Simulation summary

crystal & space group & system & method & volume [Å³ per atom] \\
\hline
CoInSi & P2₁/m, monoclinic & (010) in-plane biaxial strain of +1% & PET-OMat-S (machine-learned potential) & 16 \\
MgCd₂ZnS₄ & P-42m, tetragonal & - & LDA & 22 \\
CdPbGeO₄ & Pmc2₁, orthorhombic & (100) in-plane biaxial strain of -0.8% & HSEsol+SOC & 13 \\
AlB3N4 & P-43m & - & GFN1-xTB (tight binding) & 7 \\
CaMgTl₂Cl₆ & R-3, rhombohedral & - & LDA & 25 \\
In2Al3GaP4Sb2 & Cm & - & HSE06 & 25 \\
AlTlBi₂ & I-42d, tetragonal & - & HSE03 & 36 \\
Zn4SSe2Te & I-42m & - & r²SCAN+rVV10+SOC & 23 \\